Computed values

## Hg2SiGeS2 (Pc, monoclinic)
optB88-vdW results
remark: doubtful: it includes the strain energy of another functional's geometry
energy of mixing ΔE_mix (reference states: HgGeS and HgSiS, both in space group Pmn21): 2.663 meV/atom

## Hg4Si3GeS4 (Cm)
hybrid DFT (HSE06) results
remark: doubtful: it includes the strain energy of another functional's geometry
energy of mixing ΔE_mix (reference states: HgGeS and HgSiS, both in space group Pmn21): 2.656 meV/atom